Relaxed structures from a DFT study of Tl on Si's site at the Frank partial of interstitial type in Si (Fd-3m)

They can include metastable forms and reference structures, such as a clean host or a free molecule. Learned potentials proposed many of the starting structures, and made any amorphous part.

The defect in the dipole's cell (Si623Tl, net moment 1 μB), relaxed in r2SCAN:
624
Lattice="20.0514 -20.3168 -0.0005 20.2121 20.3168 -0.0013 0 0 15.3992" pbc="T T T"
Si 25.352 -12.402 0.016
Si 25.367 -10.061 0.05
Si 18.646 -9.761 0.018
Si 14.116 -9.163 0.006
Si 20.895 -9.013 0.035
Si 14.136 -6.771 0.042
Si 25.56 6.797 0.036
Si 18.798 9.019 0.034
Si 25.579 9.188 0.001
Si 21.045 9.772 0.014
Si 14.336 12.394 0.018
Si 27.651 -9.539 0.09
Si 27.65 -7.162 0.098
Si 20.922 -6.661 0.07
Si 29.93 -6.638 0.081
Si 23.201 -5.975 0.087
Si 16.371 -5.899 0.064
Si 29.957 -4.273 0.085
Si 23.25 -3.597 0.122
Si 16.387 -3.519 0.113
Si 25.537 -2.886 0.137
Si 11.801 -2.812 0.118
Si 18.667 -2.738 0.119
Si 21.038 2.751 0.116
Si 27.852 2.896 0.058
Si 23.314 3.536 0.104
Si 16.452 3.601 0.131
Si 23.328 5.917 0.058
Si 16.495 5.977 0.092
Si 9.776 6.555 0.125
Si 18.773 6.668 0.071
Si 12.042 7.132 0.11
Si 12.04 9.511 0.09
Si 14.322 10.05 0.053
Si 25.437 -0.451 0.181
Si 18.718 -0.366 0.184
Si 20.995 0.378 0.179
Si 27.614 0.438 0.189
Si 14.166 2.89 0.16
Si 9.757 4.16 0.172
Si 14.177 0.47 0.273
Si 11.916 -0.297 0.423
Si 8.297 -1.339 1.474
Si 6.01 -1.135 1.601
Si 31.267 1.312 1.559
Si 33.672 -1.124 1.708
Si 5.951 1.125 1.658
Si 33.582 1.135 1.664
Si 3.84 1.955 1.745
Si 37.801 1.977 1.748
Si 22.081 18.35 1.738
Si 19.737 -19.148 1.761
Si 17.554 -15.998 1.847
Si 6.385 -4.764 1.842
Si 8.504 -3.633 1.841
Si 35.798 -1.942 1.768
Si 31.159 3.638 1.849
Si 33.286 4.776 1.848
Si 22.128 16.009 1.838
Si 19.933 19.158 1.761
Si 24.114 -16.063 1.872
Si 19.749 -15.207 1.861
Si 26.439 -13.256 1.941
Si 13.07 -13.21 1.875
Si 19.747 -12.877 1.901
Si 15.256 -12.233 1.893
Si 21.982 -12.152 1.919
Si 15.271 -9.874 1.928
Si 10.809 -9.569 1.894
Si 17.501 -9.018 1.946
Si 10.857 -7.191 1.889
Si 33.328 -4.738 1.9
Si 35.62 -4.248 1.873
Si 6.359 4.736 1.898
Si 28.84 7.221 1.89
Si 22.194 9.034 1.942
Si 28.887 9.599 1.891
Si 24.421 9.896 1.922
Si 17.704 12.152 1.918
Si 24.43 12.252 1.886
Si 19.937 12.884 1.897
Si 26.613 13.227 1.867
Si 13.251 13.251 1.943
Si 19.934 15.216 1.857
Si 28.739 -10.449 2.021
Si 22.003 -9.818 1.957
Si 24.277 -9.199 1.977
Si 31.004 -7.518 2.024
Si 24.297 -6.84 2.007
Si 17.523 -6.656 1.985
Si 26.574 -6.237 2.027
Si 12.979 -6.029 1.97
Si 19.786 -5.88 2
Si 26.632 -3.839 2.047
Si 12.97 -3.594 2.033
Si 19.824 -3.516 2.039
Si 15.232 -2.737 2.044
Si 24.477 2.756 2.035
Si 19.885 3.529 2.038
Si 26.732 3.623 2.024
Si 19.916 5.893 1.999
Si 26.72 6.058 1.966
Si 13.108 6.2 2.039
Si 22.177 6.672 1.98
Si 15.388 6.823 2.014
Si 8.692 7.489 2.035
Si 15.41 9.186 1.98
Si 17.684 9.817 1.956
Si 10.957 10.425 2.02
Si 28.963 -3.421 2.057
Si 22.116 -2.785 2.052
Si 22.153 -0.408 2.112
Si 17.575 0.421 2.115
Si 17.597 2.797 2.058
Si 10.791 3.153 2.132
Si 13.07 3.794 2.076
Tl 28.687 -0.846 2.184
Si 15.308 -0.342 2.171
Si 24.429 0.36 2.15
Si 10.876 0.716 2.423
Si 8.825 -0.069 3.336
Si 5.03 -1.925 3.548
Si 30.868 0.149 3.556
Si 7.151 1.595 3.578
Si 34.631 1.939 3.574
Si 20.752 -18.344 3.689
Si 32.498 -1.579 3.658
Si 2.875 -1.158 3.653
Si 36.828 -1.145 3.679
Si 2.839 1.155 3.669
Si 36.79 1.17 3.659
Si 18.917 18.355 3.688
Si 20.827 -16.002 3.781
Si 23.044 -15.266 3.8
Si 16.458 -15.228 3.775
Si 23.075 -12.953 3.841
Si 16.427 -12.905 3.813
Si 18.641 -12.098 3.829
Si 11.958 -10.222 3.821
Si 9.708 -6.537 3.804
Si 5.18 -4.214 3.757
Si 9.728 -4.148 3.788
Si 32.253 -3.881 3.831
Si 7.443 3.879 3.819
Si 29.979 4.203 3.806
Si 34.499 4.232 3.763
Si 29.993 6.584 3.811
Si 32.126 7.734 3.805
Si 25.579 9.189 3.849
Si 27.74 10.256 3.817
Si 21.049 12.113 3.825
Si 27.785 12.619 3.796
Si 23.261 12.924 3.807
Si 16.613 12.956 3.84
Si 23.224 15.245 3.768
Si 16.642 15.27 3.8
Si 18.856 16.012 3.778
Si 25.355 -12.398 3.867
Si 25.37 -10.056 3.901
Si 18.651 -9.756 3.867
Si 27.655 -9.531 3.943
Si 14.119 -9.159 3.855
Si 20.9 -9.007 3.885
Si 14.138 -6.768 3.891
Si 20.932 -6.653 3.921
Si 23.214 -5.964 3.936
Si 16.373 -5.897 3.913
Si 23.33 5.917 3.907
Si 16.495 5.977 3.942
Si 18.773 6.668 3.92
Si 25.561 6.799 3.887
Si 18.798 9.02 3.884
Si 12.04 9.512 3.944
Si 21.045 9.772 3.863
Si 14.322 10.051 3.903
Si 14.336 12.394 3.869
Si 27.656 -7.15 3.955
Si 29.931 -6.608 3.982
Si 29.955 -4.23 4.026
Si 23.277 -3.581 3.968
Si 16.389 -3.517 3.961
Si 25.579 -2.876 3.984
Si 11.801 -2.812 3.967
Si 18.669 -2.737 3.967
Si 18.722 -0.365 4.029
Si 21.001 0.378 4.024
Si 21.043 2.751 3.965
Si 14.166 2.89 4.01
Si 27.911 2.901 3.987
Si 23.32 3.536 3.953
Si 16.452 3.602 3.98
Si 9.756 4.16 4.022
Si 9.776 6.556 3.975
Si 12.041 7.133 3.961
Si 25.645 -0.438 4.079
Si 14.176 0.47 4.122
Si 11.914 -0.297 4.273
Si 27.925 0.449 4.371
Si 8.296 -1.338 5.324
Si 31.47 1.424 5.438
Si 6.008 -1.135 5.45
Si 5.949 1.126 5.507
Si 33.737 1.149 5.516
Si 19.737 -19.146 5.609
Si 35.851 -1.953 5.613
Si 33.746 -1.115 5.556
Si 3.838 1.955 5.594
Si 37.801 1.98 5.595
Si 22.08 18.352 5.587
Si 19.931 19.159 5.609
Si 24.114 -16.063 5.722
Si 17.555 -15.994 5.695
Si 19.751 -15.203 5.71
Si 13.087 -13.189 5.728
Si 19.752 -12.872 5.75
Si 15.269 -12.222 5.744
Si 10.81 -9.567 5.744
Si 10.858 -7.19 5.739
Si 6.385 -4.764 5.691
Si 35.629 -4.253 5.727
Si 8.504 -3.633 5.69
Si 31.201 3.709 5.716
Si 6.359 4.736 5.748
Si 33.322 4.806 5.706
Si 28.838 7.23 5.744
Si 28.887 9.604 5.743
Si 24.429 12.252 5.735
Si 19.937 12.885 5.746
Si 26.613 13.228 5.716
Si 19.934 15.216 5.706
Si 22.127 16.011 5.686
Si 26.44 -13.256 5.791
Si 21.987 -12.144 5.768
Si 15.277 -9.866 5.778
Si 22.012 -9.808 5.807
Si 24.288 -9.181 5.827
Si 17.506 -9.013 5.796
Si 17.525 -6.652 5.834
Si 12.98 -6.029 5.819
Si 19.789 -5.878 5.848
Si 33.335 -4.738 5.755
Si 19.916 5.893 5.847
Si 26.714 6.077 5.824
Si 22.177 6.672 5.828
Si 22.194 9.034 5.791
Si 15.409 9.186 5.83
Si 17.683 9.818 5.805
Si 24.421 9.896 5.771
Si 17.704 12.153 5.767
Si 13.254 13.252 5.795
Si 28.741 -10.448 5.873
Si 31.009 -7.523 5.89
Si 24.315 -6.816 5.859
Si 26.597 -6.2 5.881
Si 26.641 -3.789 5.913
Si 12.97 -3.594 5.882
Si 19.828 -3.514 5.885
Si 22.12 -2.784 5.895
Si 15.232 -2.737 5.893
Si 22.162 -0.409 5.944
Si 17.598 2.797 5.906
Si 24.48 2.757 5.881
Si 19.886 3.529 5.885
Si 26.724 3.649 5.889
Si 13.069 3.794 5.925
Si 13.108 6.2 5.889
Si 15.387 6.823 5.863
Si 8.692 7.49 5.885
Si 10.96 10.422 5.878
Si 28.916 -3.139 5.956
Si 15.309 -0.343 6.018
Si 17.576 0.42 5.96
Si 24.447 0.356 5.976
Si 10.79 3.153 5.981
Si 28.857 -0.686 6.305
Si 10.873 0.716 6.273
Si 8.821 -0.068 7.186
Si 30.887 0.097 7.243
Si 5.029 -1.924 7.398
Si 7.146 1.595 7.429
Si 20.751 -18.343 7.54
Si 32.548 -1.581 7.474
Si 2.873 -1.158 7.503
Si 36.846 -1.144 7.536
Si 2.838 1.155 7.519
Si 36.831 1.17 7.528
Si 34.687 1.95 7.456
Si 18.93 18.353 7.544
Si 20.827 -16.001 7.631
Si 23.045 -15.264 7.649
Si 16.472 -15.222 7.63
Si 5.181 -4.213 7.607
Si 9.727 -4.147 7.638
Si 34.517 4.24 7.623
Si 27.784 12.622 7.646
Si 23.224 15.247 7.616
Si 18.862 16.011 7.63
Si 16.434 -12.901 7.666
Si 23.077 -12.95 7.691
Si 25.357 -12.393 7.716
Si 18.646 -12.096 7.68
Si 11.956 -10.225 7.671
Si 18.652 -9.755 7.717
Si 14.118 -9.16 7.705
Si 20.901 -9.008 7.735
Si 14.137 -6.769 7.741
Si 9.708 -6.536 7.653
Si 32.253 -3.871 7.673
Si 7.442 3.879 7.669
Si 29.962 4.19 7.656
Si 29.984 6.576 7.662
Si 25.555 6.807 7.741
Si 32.123 7.729 7.654
Si 18.797 9.02 7.732
Si 25.575 9.196 7.703
Si 21.044 9.774 7.711
Si 27.738 10.259 7.668
Si 21.049 12.114 7.674
Si 14.338 12.394 7.719
Si 23.26 12.927 7.655
Si 16.616 12.955 7.692
Si 16.647 15.268 7.654
Si 25.374 -10.05 7.751
Si 27.659 -9.523 7.792
Si 27.658 -7.139 7.804
Si 20.928 -6.656 7.77
Si 29.922 -6.559 7.814
Si 23.207 -5.968 7.787
Si 16.373 -5.897 7.762
Si 23.253 -3.592 7.822
Si 16.389 -3.518 7.809
Si 25.54 -2.881 7.844
Si 11.8 -2.813 7.816
Si 18.669 -2.737 7.813
Si 21.039 2.75 7.812
Si 27.897 2.843 7.813
Si 23.316 3.533 7.799
Si 16.45 3.601 7.827
Si 23.327 5.916 7.756
Si 16.494 5.977 7.79
Si 9.776 6.555 7.825
Si 18.772 6.669 7.768
Si 12.042 7.131 7.813
Si 12.041 9.51 7.798
Si 14.323 10.05 7.754
Si 29.941 -4.157 7.852
Si 18.723 -0.365 7.872
Si 21.004 0.377 7.861
Si 14.165 2.888 7.857
Si 9.755 4.159 7.872
Si 25.534 -0.457 7.951
Si 14.173 0.468 7.968
Si 11.913 -0.298 8.12
Si 27.79 0.318 8.129
Si 8.293 -1.338 9.174
Si 31.402 1.363 9.219
Si 6.005 -1.135 9.302
Si 33.686 1.151 9.343
Si 33.742 -1.11 9.402
Si 5.945 1.125 9.36
Si 3.833 1.955 9.448
Si 22.084 18.35 9.441
Si 19.753 -19.147 9.47
Si 17.562 -15.993 9.549
Si 6.385 -4.762 9.542
Si 8.504 -3.632 9.54
Si 35.848 -1.948 9.462
Si 37.823 1.982 9.463
Si 22.131 16.009 9.538
Si 19.938 19.159 9.466
Si 24.114 -16.063 9.572
Si 19.756 -15.202 9.562
Si 26.44 -13.254 9.64
Si 13.081 -13.201 9.576
Si 19.754 -12.871 9.601
Si 15.264 -12.228 9.594
Si 21.989 -12.144 9.619
Si 15.274 -9.871 9.627
Si 10.808 -9.568 9.594
Si 17.503 -9.017 9.645
Si 10.857 -7.191 9.588
Si 33.331 -4.735 9.599
Si 35.626 -4.248 9.574
Si 31.19 3.663 9.551
Si 6.359 4.737 9.597
Si 33.309 4.79 9.553
Si 28.834 7.226 9.593
Si 22.191 9.037 9.639
Si 28.884 9.603 9.593
Si 24.415 9.905 9.619
Si 17.707 12.15 9.618
Si 24.426 12.259 9.585
Si 19.94 12.884 9.597
Si 26.612 13.231 9.566
Si 13.253 13.255 9.642
Si 19.938 15.215 9.558
Si 28.74 -10.445 9.72
Si 22.011 -9.809 9.657
Si 24.287 -9.183 9.677
Si 31.002 -7.496 9.725
Si 24.311 -6.819 9.709
Si 17.521 -6.656 9.683
Si 26.591 -6.201 9.731
Si 12.979 -6.03 9.669
Si 19.784 -5.881 9.698
Si 12.969 -3.595 9.731
Si 19.816 -3.518 9.736
Si 22.104 -2.787 9.748
Si 15.231 -2.738 9.741
Si 24.466 2.754 9.732
Si 19.879 3.53 9.731
Si 26.724 3.623 9.723
Si 19.912 5.894 9.695
Si 26.713 6.062 9.664
Si 13.11 6.194 9.738
Si 22.172 6.674 9.674
Si 15.388 6.821 9.713
Si 8.693 7.492 9.734
Si 15.412 9.184 9.679
Si 17.686 9.815 9.656
Si 10.956 10.438 9.719
Si 26.628 -3.792 9.761
Si 28.906 -3.148 9.813
Si 22.126 -0.41 9.8
Si 17.568 0.42 9.802
Si 24.391 0.356 9.842
Si 17.593 2.796 9.754
Si 10.791 3.151 9.831
Si 13.071 3.79 9.774
Si 15.303 -0.343 9.864
Si 28.822 -0.705 10.106
Si 10.877 0.714 10.122
Si 8.824 -0.069 11.035
Si 30.856 0.08 11.067
Si 5.029 -1.924 11.251
Si 32.53 -1.585 11.311
Si 7.15 1.594 11.276
Si 34.65 1.94 11.291
Si 20.751 -18.344 11.404
Si 2.873 -1.158 11.359
Si 36.838 -1.144 11.389
Si 2.837 1.154 11.377
Si 36.804 1.17 11.371
Si 18.924 18.354 11.396
Si 20.828 -16.002 11.484
Si 23.045 -15.264 11.501
Si 16.464 -15.227 11.478
Si 23.076 -12.951 11.541
Si 16.429 -12.906 11.515
Si 18.642 -12.099 11.529
Si 11.954 -10.228 11.52
Si 9.708 -6.536 11.503
Si 5.181 -4.213 11.459
Si 9.728 -4.147 11.488
Si 32.248 -3.876 11.52
Si 7.442 3.879 11.518
Si 29.961 4.175 11.493
Si 34.508 4.233 11.47
Si 29.985 6.566 11.505
Si 32.12 7.725 11.502
Si 25.573 9.199 11.544
Si 27.737 10.26 11.517
Si 21.05 12.113 11.526
Si 27.784 12.622 11.496
Si 23.261 12.925 11.509
Si 16.617 12.954 11.539
Si 23.225 15.246 11.47
Si 16.647 15.268 11.499
Si 18.861 16.011 11.478
Si 25.356 -12.395 11.566
Si 25.372 -10.052 11.6
Si 18.648 -9.759 11.567
Si 27.657 -9.526 11.641
Si 14.116 -9.163 11.555
Si 20.897 -9.011 11.584
Si 14.135 -6.772 11.591
Si 20.923 -6.66 11.62
Si 23.202 -5.972 11.637
Si 16.369 -5.9 11.612
Si 23.301 3.541 11.644
Si 23.32 5.921 11.602
Si 16.495 5.976 11.641
Si 18.773 6.667 11.62
Si 25.548 6.813 11.575
Si 18.798 9.019 11.584
Si 12.042 9.505 11.633
Si 21.045 9.772 11.563
Si 14.324 10.049 11.601
Si 14.34 12.392 11.565
Si 27.655 -7.144 11.652
Si 29.919 -6.565 11.663
Si 29.935 -4.163 11.705
Si 23.244 -3.596 11.671
Si 16.384 -3.521 11.66
Si 25.528 -2.885 11.692
Si 11.802 -2.813 11.667
Si 18.661 -2.74 11.665
Si 18.696 -0.368 11.72
Si 20.961 0.379 11.706
Si 21.027 2.752 11.659
Si 27.888 2.839 11.654
Si 14.166 2.888 11.709
Si 16.452 3.6 11.679
Si 9.756 4.159 11.721
Si 9.776 6.554 11.673
Si 12.043 7.128 11.656
Si 25.512 -0.46 11.794
Si 14.178 0.469 11.821
Si 27.774 0.31 11.933
Si 11.916 -0.297 11.972
Si 8.298 -1.338 13.023
Si 31.374 1.351 13.06
Si 6.011 -1.136 13.151
Si 33.717 -1.118 13.249
Si 5.953 1.125 13.209
Si 33.66 1.144 13.188
Si 19.725 -19.147 13.322
Si 35.829 -1.948 13.311
Si 3.843 1.954 13.297
Si 37.785 1.976 13.317
Si 22.076 18.352 13.294
Si 19.926 19.158 13.32
Si 24.115 -16.063 13.422
Si 17.553 -15.997 13.399
Si 19.749 -15.206 13.412
Si 13.077 -13.206 13.424
Si 15.26 -12.231 13.443
Si 10.808 -9.569 13.443
Si 10.857 -7.191 13.438
Si 6.386 -4.763 13.392
Si 33.338 -4.743 13.441
Si 35.628 -4.251 13.419
Si 8.505 -3.633 13.39
Si 31.184 3.653 13.394
Si 6.359 4.735 13.447
Si 33.302 4.784 13.401
Si 28.835 7.223 13.437
Si 28.885 9.6 13.44
Si 24.429 12.252 13.437
Si 19.937 12.884 13.447
Si 26.613 13.228 13.417
Si 19.934 15.216 13.408
Si 22.127 16.011 13.389
Si 26.439 -13.257 13.489
Si 19.749 -12.875 13.451
Si 21.984 -12.148 13.469
Si 15.271 -9.874 13.477
Si 22.007 -9.813 13.506
Si 24.283 -9.188 13.527
Si 17.5 -9.02 13.495
Si 17.518 -6.658 13.533
Si 12.979 -6.03 13.52
Si 19.78 -5.885 13.548
Si 26.695 3.658 13.538
Si 19.915 5.893 13.548
Si 26.702 6.08 13.497
Si 22.176 6.673 13.529
Si 22.193 9.034 13.491
Si 15.41 9.186 13.529
Si 17.684 9.817 13.506
Si 24.42 9.895 13.472
Si 17.704 12.152 13.469
Si 13.255 13.247 13.488
Si 28.739 -10.452 13.568
Si 31.011 -7.538 13.551
Si 24.306 -6.825 13.558
Si 26.586 -6.212 13.58
Si 26.618 -3.804 13.604
Si 12.97 -3.594 13.582
Si 19.813 -3.522 13.587
Si 22.099 -2.79 13.598
Si 15.231 -2.738 13.594
Si 22.084 -0.412 13.632
Si 17.596 2.796 13.608
Si 24.448 2.759 13.571
Si 19.883 3.529 13.587
Si 13.071 3.794 13.625
Si 13.109 6.2 13.587
Si 15.388 6.822 13.563
Si 8.692 7.487 13.583
Si 10.96 10.411 13.557
Si 28.891 -3.158 13.659
Si 15.307 -0.343 13.72
Si 17.574 0.42 13.664
Si 24.325 0.359 13.655
Si 10.791 3.152 13.681
Si 28.794 -0.695 13.916
Si 10.878 0.715 13.972
Si 8.826 -0.07 14.886
Si 30.818 0.068 14.915
Si 5.032 -1.925 15.098
Si 7.153 1.595 15.128
Si 20.753 -18.345 15.242
Si 32.497 -1.596 15.159
Si 2.877 -1.158 15.205
Si 36.813 -1.146 15.243
Si 2.84 1.154 15.22
Si 36.761 1.167 15.231
Si 34.593 1.928 15.159
Si 18.906 18.355 15.248
Si 20.826 -16.003 15.332
Si 23.043 -15.267 15.349
Si 16.456 -15.233 15.328
Si 5.181 -4.214 15.308
Si 9.729 -4.148 15.338
Si 29.957 4.177 15.333
Si 34.497 4.225 15.32
Si 27.785 12.619 15.346
Si 23.224 15.245 15.318
Si 18.856 16.012 15.329
Si 23.073 -12.955 15.39
Si 16.423 -12.91 15.365
Si 18.637 -12.103 15.379
Si 11.955 -10.228 15.37
Si 9.708 -6.537 15.353
Si 32.254 -3.895 15.36
Si 7.443 3.88 15.369
Si 29.985 6.566 15.353
Si 32.119 7.726 15.35
Si 27.74 10.256 15.367
Si 21.049 12.113 15.375
Si 23.261 12.924 15.358
Si 16.613 12.957 15.391
Si 16.642 15.271 15.351
